Computed values

compound; theory; remark; energy barrier measured from the isolated adsorbed reactants [eV]
Al(C2H5)3* + CuCl* → Al(C2H5)3Cl* + Cu* step on the (101) facet of θ-phase CuAl2 with Al/Cu termination; r2SCAN+rVV10//rev-vdW-DF2; "the same calculation in rev-vdW-DF2 missed its lab check; the path's real top is probably higher; only an estimate, as no saddle converged"; 1.15
*Ir(CH2CHCH2)(CO)3 + *O → *Ir(CH2CHCH2)(CO)2 + *CO2 on Ir(100); RPBE//rev-vdW-DF2; only an estimate, as no saddle converged; 1.34